LaAl2 (P63/mmc)
functional: r2SCAN
shear modulus: 42 GPa
Young's modulus: 105 GPa

Ni5 Zn8 (I-43m)
functional: LDA
net moment: 0.00 μB/atom

LiCrGeO4 (P4122)
functional: r2SCAN+U
largest atomic moment: 2.39 μB
magnetisation: 0.00 T
lead of parallel spins over the best other order: -22 meV per magnetic atom

Ge1 Hf9 Si4 (I4/mcm)
functional: r2SCAN
density: 11.42 g/cm³
energy above competing phases: 45 meV/atom
cohesive energy: 6.45 eV/atom
states at Fermi level: 0.67 per eV per atom

In1 Mn2 N1 (Cmcm)
functional: r2SCAN
bulk modulus: 64 GPa

C12 Ca4 Pd3 (P-3m1)
functional: r2SCAN
net moment: 0.00 μB/atom

Au6 Cd12 Hg2 Pd5 Rh2 (C2/m)
functional: r2SCAN
density: 12.60 g/cm³
energy above competing phases: 22 meV/atom
cohesive energy: 2.71 eV/atom
states at Fermi level: 0.29 per eV per atom

In4 Mg3(3-1-21) surface (R-3)
functional: r2SCAN+rVV10
surface energy: 0.64 J/m2

Mo3 Re2 W3 Zr4(10-12) surface (P-6m2)
functional: r2SCAN
surface energy: 3.00 J/m2

Ag23 Au1 F48 K1 Ni7 (P-1)
functional: r2SCAN+U
volume: 13.7 Å³/atom

C11 Cd8 V16 (R-3m)
functional: r2SCAN
volume: 12.4 Å³/atom

Ba1 O3 Os1 (Pm-3m)
functional: PBEsol
net moment: 0.15 μB/atom

Sr4Ga6O13 (I-43m)
functional: PBEsol
bulk modulus: 86 GPa

BiW2S4Cl3 (P312)
functional: r2SCAN
net moment: 0.00 μB/atom

Mg1 O8 V4 (Imm2)
functional: HSE06
net moment: 0.00 μB/atom

Ga7 Ru8 V7(010) surface (Cmmm)
functional: LDA
work function: 3.52 eV